- amorphous phase of In-Ga-Zn-O with 1:1:4 cation stoichiometry, O atom (of those within 4 Å) whose 1s level changes most at an O vacancy (charge +2): LAK on r2SCAN geometries (remark: such values missed their lab check; a learned potential made the glass; some sites include a lasting rearrangement of the glass) size of the quadrupole coupling C_Q of ¹⁷O (mean over 24 sites) 2.94 MHz, size of the quadrupole coupling C_Q of ¹⁷O (lowest of 24 sites) 0.94 MHz, size of the quadrupole coupling C_Q of ¹⁷O (highest of 24 sites) 5.48 MHz, scatter (1σ) of the size of the quadrupole coupling C_Q of ¹⁷O (over 24 sites) 1.34 MHz, size of the quadrupole coupling C_Q of ¹⁷O (mean over the 4 sites where it's bonded to 1 Ga and 3 Zn) 2.58 MHz, size of the quadrupole coupling C_Q of ¹⁷O (mean over the 5 sites where it's bonded to 1 In, 1 Ga and 1 Zn) 4.54 MHz
- amorphous phase of In-Ga-Zn-O with 3:1:1 cation stoichiometry, hydroxyl's O at interstitial H (charge -1; with two electrons trapped on metals): r2SCAN meta-GGA (remark: such values missed their lab check; a learned potential made the glass; most sites may ionize in a larger cell; some sites aren't minima in HSE06; most sites include a lasting rearrangement of the glass; most sites are probably less stable than at charge +1) size of the quadrupole coupling C_Q of ¹⁷O (mean over 33 sites) 5.47 MHz, size of the quadrupole coupling C_Q of ¹⁷O (lowest of 33 sites) 2.80 MHz, size of the quadrupole coupling C_Q of ¹⁷O (highest of 33 sites) 7.44 MHz, scatter (1σ) of the size of the quadrupole coupling C_Q of ¹⁷O (over 33 sites) 1.23 MHz, size of the quadrupole coupling C_Q of ¹⁷O (mean over the 9 sites where it's bonded to 2 In) 5.86 MHz, size of the quadrupole coupling C_Q of ¹⁷O (mean over the 10 sites where it's bonded to 2 In and 1 Zn) 5.31 MHz
- a-InGaZnO4 cooled at a rate of 3 × 10¹² K/s, O atom (of those within 4 Å) whose 1s level changes most at interstitial H (charge -1): HSE06 on r2SCAN geometries (remark: such values missed their lab check; a learned potential made the glass; most sites include a lasting rearrangement of the glass; most sites probably have a lower form) size of the quadrupole coupling C_Q of ¹⁷O (mean over the 5 sites where it's bonded to 1 In and 2 Ga) 5.31 MHz
- amorphous oxide of In and Zn in the atomic ratio 1:2, O atom (of those within 4 Å) whose 1s level changes most at an O vacancy holding two H (charge 0): LAK on r2SCAN geometries (remark: such values missed their lab check; a learned potential made the glass; some sites include a lasting rearrangement of the glass) size of the quadrupole coupling C_Q of ¹⁷O (mean over 8 sites) 3.42 MHz, size of the quadrupole coupling C_Q of ¹⁷O (lowest of 8 sites) 1.60 MHz, size of the quadrupole coupling C_Q of ¹⁷O (highest of 8 sites) 5.36 MHz, scatter (1σ) of the size of the quadrupole coupling C_Q of ¹⁷O (over 8 sites) 1.15 MHz, size of the quadrupole coupling C_Q of ¹⁷O (mean over the 3 sites where it's bonded to 2 In and 1 Zn) 4.03 MHz, size of the quadrupole coupling C_Q of ¹⁷O (mean over the 3 sites where it's bonded to 2 In and 2 Zn) 2.66 MHz